Computed values

crystal; case; functional; remark; result
the reaction N(CH3)2* + CH3OH* → HN(CH3)2* + CH3O* on Mo(110); -; rev-vdW-DF2; this method missed its lab check; transition-state energy relative to the separately adsorbed reactants 0.44 eV
interstitial N at the NiAl(110)/Ru(0001) coincidence interface; solute coverage 1 atom per 0.93 nm², 8:15 coincidence cell, 30° rotation, Ru strained -0.2% and -2.2%; GGA-PBEsol; "not checked against measurements; an idealized interface, with no sites tried inside the Ru"; lowest segregation energy relative to an interstitial site in bulk NiAl (negative = favored) -1.13 eV